CdSe4Sn3 (space group Pm-3m) by DFT-LDA => density of states within about 0.4 eV of the Fermi level 0.177 states/eV per atom, shear modulus (Hill average) 28.82 GPa, Young's modulus (Hill average) 75.18 GPa, highest zone-centre vibration of the computed cell 110.6 cm⁻¹, energy of mixing from CdSe and SnSe in the Fm-3m structure 10.52 meV/atom, Poisson's ratio (Hill average) 0.304
Sb5AlN3P3 (space group P3m1), on the lattice of In5AlN3P3 by DFT-LDA => density of states within about 0.4 eV of the Fermi level 0.348 states/eV per atom